Formula & Symmetry & Case & Theory & Result \\
\hline
YCuSn & F-43m & - & r2SCAN meta-GGA & volume 22.4 Å³ per atom \\
CdIn2SiP4 & I-4 & Sn on In's site & derived from HSE06, and from the study of a defect (r2SCAN, against HSE06's band edges, with one trapped carrier's self-interaction removed) & formation energy of the ionised donor at the conduction-band bottom 1.05 eV \\